We ran ωB97M-V/SMD//B3LYP-D4 on the first intermediate in the aqueous cleavage of the Ge-Ge bond of Ge(GeH3)(OH)2-GeH3 (a cluster model of germanium) by NH2O⁻ (3 further explicit waters, etchant at 1 mol/L, associative path; at this point: adduct) and found that its Wiberg bond order (WBO) of the germanium–germanium bond to the leaving group is 0.91, its central Ge atomic charge (IAO) is 0.94 e and its q_IAO(leaving Ge) is 0.22 e.

We ran ωB97M-V/SMD//B3LYP-D4 on the first intermediate in the aqueous cleavage of the Ge-Ge bond of Ge(GeH3)(SiH3)(OH)-GeH3 (a cluster model of SiGe) by HF2⁻ (3 further explicit waters, etchant at 1 mol/L, direct path with no adduct; at this point: with the bond broken and a new group on the center) and found that its Wiberg bond order (WBO) of the germanium–germanium bond to the leaving group is 0.06, its central Ge atomic charge (IAO) is 0.90 e, its q_IAO(leaving Ge) is -0.37 e and its Wiberg bond index (WBI) for the new Ge-F bond is 0.55.

We ran ωB97M-V/SMD//B3LYP-D4 on the third intermediate in the aqueous oxidation of the Ge-Ge bond of GeF3-GeH3 (a cluster model of germanium) by HO2⁻ (3 further explicit waters, etchant at 1 mol/L, multistep oxidation; at this point: adduct) and found that its Wiberg bond order (WBO) of the germanium–germanium bond to the leaving group is 0.90, its central Ge atomic charge (IAO) is 1.45 e, its q_IAO(leaving Ge) is 0.25 e and its Wiberg bond index (WBI) for the new Ge-O bond is 0.72.

We ran ωB97M-V/SMD//B3LYP-D4 on the first intermediate in the aqueous cleavage of the Ge-Ge bond of Ge(GeH3)(OH)2-GeH3 (a cluster model of germanium) by F⁻ with NH4⁺ (3 further explicit waters, etchant at 1 mol/L, its parts already together, associative path; at this point: adduct) and found that its Wiberg bond order (WBO) of the germanium–germanium bond to the leaving group is 0.93, its central Ge atomic charge (IAO) is 0.95 e, its q_IAO(leaving Ge) is 0.24 e and its Wiberg bond index (WBI) for the new Ge-F bond is 0.25.

We ran ωB97M-V/SMD//B3LYP-D4 on the transition state in the aqueous oxidation of the Ge-Ge bond of Ge(SiH3)2(OH)-GeH3 (a cluster model of SiGe) by HO2⁻ (3 further explicit waters, etchant at 1 mol/L, one-step oxidation; at this point: 2 Ge-O bonds form, Ge-Ge breaks, O-O breaks and H transfer) and found that its Wiberg bond order (WBO) of the germanium–germanium bond to the leaving group is 0.60, its central Ge atomic charge (IAO) is 0.58 e, its q_IAO(leaving Ge) is 0.13 e and its Wiberg bond order of the Ge–O bond being formed is 0.57.

We ran ωB97M-V/SMD//B3LYP-D4 on the second transition state in the aqueous cleavage of the Ge-Ge bond of Ge(GeH3)(OH)2-GeH3 (a cluster model of germanium) by water (helped by ethylenediamine) (3 further explicit waters, etchant at 1 mol/L, associative path; at this point: Ge-Ge breaks) and found that its Wiberg bond order (WBO) of the germanium–germanium bond to the leaving group is 0.27, its central Ge atomic charge (IAO) is 1.24 e and its q_IAO(leaving Ge) is -0.32 e.

We ran ωB97M-V/SMD//B3LYP-D4 on the intermediate in the aqueous oxidation of the Ge-Ge bond of GeH(GeH3)F-GeH3 (a cluster model of germanium) by peracetic acid (3 further explicit waters, etchant at 1 mol/L, multistep oxidation; at this point: adduct) and found that its Wiberg bond order (WBO) of the germanium–germanium bond to the leaving group is 0.95, its central Ge atomic charge (IAO) is 0.61 e, its q_IAO(leaving Ge) is 0.25 e and its Wiberg bond index (WBI) for the new Ge-O bond is 0.31.

When GeF3-GeH3(aq) (prior to attack on the bond marked by the dash) is calculated with ωB97M-V/SMD//B3LYP-D4, the Wiberg bond order (WBO) of the germanium–germanium bond to the leaving group is 0.89, the central Ge atomic charge (IAO) is 1.50 e, the q_IAO(leaving Ge) is 0.37 e, the HOMO energy level (E_HOMO) is -11.240 eV and the E(LUMO) (may correspond to a diffuse state) is 0.566 eV.

When the intermediate in the aqueous cleavage of the Ge-Ge bond of Ge(GeH3)(OH)2-GeH3 (a cluster model of germanium) by two HF (3 further explicit waters, etchant at 1 mol/L, its parts already together, associative path; at this point: adduct) is calculated with ωB97M-V/SMD//B3LYP-D4, the Wiberg bond order (WBO) of the germanium–germanium bond to the leaving group is 0.93, the central Ge atomic charge (IAO) is 0.96 e, the q_IAO(leaving Ge) is 0.26 e and the Wiberg bond index (WBI) for the new Ge-F bond is 0.40.

We ran ωB97M-V/SMD//B3LYP-D4 on the transition state in the aqueous cleavage of the Ge-Ge bond of GeH2(GeH3)-GeH3 (a cluster model of germanium) by HF with H3O⁺ (3 further explicit waters, etchant at 1 mol/L, its parts already together, direct path with no adduct; at this point: Ge-F forms, Ge-Ge breaks and 3 H transfers) and found that its Wiberg bond order (WBO) of the germanium–germanium bond to the leaving group is 0.15, its central Ge atomic charge (IAO) is 0.67 e, its q_IAO(leaving Ge) is -0.22 e and its Wiberg bond order of the Ge–F bond being formed is 0.49.

We ran ωB97M-V/SMD//B3LYP-D4 on the first intermediate in the aqueous cleavage of the Ge-Ge bond of Ge(OH)3-GeH3 (a cluster model of germanium) by F⁻ (3 further explicit waters, etchant at 1 mol/L, associative path; at this point: adduct) and found that its Wiberg bond order (WBO) of the germanium–germanium bond to the leaving group is 0.89, its central Ge atomic charge (IAO) is 1.38 e, its q_IAO(leaving Ge) is 0.23 e and its Wiberg bond index (WBI) for the new Ge-F bond is 0.38.

When the first transition state in the aqueous cleavage of the Ge-Ge bond of GeH3-GeH3 (a cluster model of germanium) by OH⁻ (3 further explicit waters, etchant at 1 mol/L, direct path with no adduct; at this point: Ge-O forms, Ge-Ge breaks and H transfer) is calculated with ωB97M-V/SMD//B3LYP-D4, the Wiberg bond order (WBO) of the germanium–germanium bond to the leaving group is 0.40, the central Ge atomic charge (IAO) is 0.66 e, the q_IAO(leaving Ge) is -0.26 e and the Wiberg bond order of the Ge–O bond being formed is 0.52.